First-principles data

crystal & symmetry & case & theory & remark & result \\
\hline
TiAuAl2(212) surface & P4/mmm & - & r2SCAN+rVV10 & - & work function 4.37 eV \\
Sr2FeIrO6 & P-1 & (010) surface & r2SCAN & - & surface energy 1.32 J/m2 \\
Mg8Hg8Cd16Se31S & Cm & - & HSEsol & - & volume 27.5 Å³/atom \\
LiPbI3 & P21/m & - & r2SCAN+rVV10 & - & net magnetic moment 0.00 μB/atom \\
La2MgO4 & Cmce & - & r2SCAN & - & net magnetic moment 0.00 μB/atom \\
kieserite (MgSO4·H2O) & - & - & r2SCAN+rVV10 & - & shear modulus 32 GPa; Young's modulus 81 GPa \\
BiSc2O2 & I4/mmm & - & r2SCAN+rVV10 & - & elongation of the equilibrium shape 1; flatness of the equilibrium shape 1.127; share of the equilibrium shape on its main form of face 33 %; mean surface energy of the equilibrium shape 1.02 J/m²; formation energy of a 5 nm particle -2.686 eV per atom; sphericity of the equilibrium shape 0.94 \\
Fe3Al3Ge2(001) surface & P-1 & - & r2SCAN & - & surface energy 1.22 J/m2 \\
DyTiO3Cl & C2/m & - & HSE06 & 4f levels left out & calculated least direct gap 5.00 eV; calculated band gap with spin-orbit coupling 4.97 eV \\
Tb2Au2Zn15 & R-3m & (10-11) surface & r2SCAN & - & work function 4.00 eV \\
MoPt3 & Pm-3m & - & r2SCAN & - & volume 15.4 Å³/atom \\
Pd8Bi2Sb & C2/m & - & r2SCAN, for its lowest face & - & surface energy 0.73 J/m²; work function 4.31 eV \\